{"formula": "MoSi2C3", "sg": "I-4m2", "xc": "r²SCAN", "ΔHf [eV per atom]": 0.2}
{"formula": "WMnFeAl", "sg": "F-43m", "xc": "MACE-MPA-0 (machine-learned potential)", "ΔHf [eV per atom]": -0.2}